cristobalite-like BPO₄ by BLYP → average electron effective mass 0.59 m_e
diamond-cubic Ge by GGA-PBEsol → lattice parameter a 5.674 Å, theoretical density 5.282 g/cm^3, average nearest-neighbor distance 2.457 Å [observed: a = 5.658 Å (diamond, table headed low temperature), density = 5.33 g/cm³ (300 K, intrinsic)]
rhombohedral NbKO₃ (space group R3m), P = 2 GPa by MACE-MPA-0 (machine-learned potential) → polycrystalline shear modulus in the Voigt-Reuss-Hill approximation 35.86 GPa, modulus of elasticity (Hill average) 97.02 GPa, elastic constant C11 196.6 GPa, elastic constant C12 78.97 GPa, elastic constant C13 57.82 GPa, elastic constant C33 205.1 GPa
In4S3Se3 (space group P2/m) by PBE+D3(BJ) → E_form -0.56 eV atom⁻¹